- AuInBi in P3m1, neutral Au interstitial, 36-atom cell, from the pure elements: MACE-MPA-0 (machine-learned potential) formation enthalpy 0.52 eV
- cubic Mg-Ti-Pt-Pd compound MgTiPtPd in F-43m, neutral platinum monovacancy, 32-atom supercell, referenced to the pure elements: rev-vdW-DF2 (remark: doubtful: it includes the strain energy of another functional's geometry) formation enthalpy 2.51 eV
- ScCuSnS3 in P21/m, neutral Cu interstitial, 36-atom cell, from the pure elements: PBEsol formation enthalpy 0.82 eV
- tetragonal barium zinc gallium phosphide (BaZn2GaP) in I4mm, neutral phosphorus monovacancy, 25-atom supercell, referenced to the pure elements: PET-OMAD-S (machine-learned potential) formation enthalpy 1.99 eV
- tetragonal LuSi2TaO8 in I-4m2, neutral oxygen monovacancy (site 2 of 2), 36-atom supercell, referenced to the pure elements: r²SCAN formation enthalpy 5.72 eV
- rhombohedral Mg-Ir-Rh compound Mg4IrRh3 in R-3m, neutral iridium monovacancy, 32-atom supercell, referenced to the pure elements: PET-OMat-S (machine-learned potential) formation enthalpy 0.38 eV
- cubic yttrium iridium germanide (Y4Ir7Ge6) in Im-3m, neutral germanium monovacancy, 34-atom supercell, referenced to the pure elements: r²SCAN formation enthalpy 3.10 eV
- PdAu4In2 in Cmmm, neutral Pd-on-In antisite, 28-atom cell, from the pure elements: MACE-MPA-0 (machine-learned potential) formation enthalpy 0.72 eV
- trigonal WVS3Te in P3m1, neutral vanadium monovacancy (6-fold site), 36-atom supercell, referenced to the pure elements: rVV10 formation enthalpy 4.59 eV
- monoclinic Bi2InSe4I in C2/m, neutral indium-on-bismuth antisite, 24-atom supercell, referenced to the pure elements: r2SCAN-L (remark: doubtful: it includes the strain energy of another functional's geometry) formation enthalpy 0.22 eV
- tetragonal nickel antimonide (Ni6Sb) in P4/mmm, neutral nickel-on-antimony antisite, 28-site supercell, μ_Sb at the Sb-rich limit: MACE-MPA-0 (machine-learned potential) formation enthalpy 1.58 eV
- orthorhombic Nb-Mo compound Nb7Mo5 in Cmmm, neutral molybdenum monovacancy (next to 4 Mo and 4 Nb), 24-site supercell, μ_Mo at the Mo-rich limit: PET-MAD-S 1.6 (machine-learned potential) formation enthalpy 3.16 eV
- cubic Cr-Ir-Al compound CrIrAl2 in Fm-3m, neutral aluminum monovacancy, 32-atom supercell, referenced to the pure elements: HSE06 (remark: doubtful: it includes the strain energy of another functional's geometry) formation enthalpy 1.78 eV
- Ti2VCN2 in I4/mmm, neutral N-on-C antisite, 30-atom cell, from the pure elements: HSE06 (remark: doubtful: it includes the strain energy of another functional's geometry) formation enthalpy -1.23 eV
- hexagonal Ta-V-Sn compound Ta2V3Sn in P63/mmc, neutral interstitial hydrogen atom, 36-atom supercell, referenced to the pure elements: PET-OMat-S (machine-learned potential) formation enthalpy -0.49 eV
- trigonal titanium manganese oxide (TiMn2O6) in P-31m, neutral oxygen monovacancy, 27-atom supercell, referenced to the pure elements: r²SCAN (remark: not the ground state) formation enthalpy 3.27 eV
- Ti2NAs in P63/mmc, neutral Ti vacancy, 32-atom cell, from the pure elements: HSE06 (remark: doubtful: it includes the strain energy of another functional's geometry) formation enthalpy 3.61 eV
- trigonal Y-Nb-Fe compound YNb3Fe8 in P3m1, neutral iron monovacancy (next to 6 Fe, 3 Nb and 3 Y), 36-atom supercell, referenced to the pure elements: SevenNet-0 (machine-learned potential) formation enthalpy 0.63 eV
- CaPd2P2 in P2/m, neutral P-on-Pd antisite (site 2 of 2), 30-atom cell, from the pure elements: HSE06 (remark: doubtful: it includes the strain energy of another functional's geometry) formation enthalpy 2.70 eV
- tetragonal Sc3BC3 in P4/mmm, neutral carbon monovacancy (next to 6 Sc), 28-atom supercell, referenced to the pure elements: PET-OMat-S (machine-learned potential) formation enthalpy 0.41 eV
- triclinic Hf2Zr2S5Te3 in P1, neutral tellurium-on-sulfur antisite (site 4 of 5), 24-atom supercell, referenced to the pure elements: r2SCAN+D3(BJ) formation enthalpy 1.42 eV
- orthorhombic Au-Ag-In compound Au2AgIn2 in Pmmn, neutral indium monovacancy (10-fold site), 30-atom supercell, referenced to the pure elements: BEEF-vdW (remark: doubtful: it includes the strain energy of another functional's geometry) formation enthalpy 0.62 eV
- Ge3Si5 in P-4m2, neutral H interstitial, 32-atom cell, Ge-rich: PBEsol formation enthalpy 1.34 eV
- tetragonal Ru-Rh-Pt compound RuRh2Pt in I-4m2, neutral platinum-on-ruthenium antisite, 32-atom supercell, referenced to the pure elements: r²SCAN formation enthalpy -0.25 eV